Computed values

Within DFT-r2SCAN, Mn migration by the interstitial mechanism in Ta (P42/mnm) is found to have a net Bader charge of the Mn atom in the transition state of -1.05 e, a local magnetic moment on Mn in the transition state of 0 μ_B, a relaxation volume at the saddle point of 15.2 Å^3 and a minimum Mn-Ta distance at the transition state of 2.15 angstrom.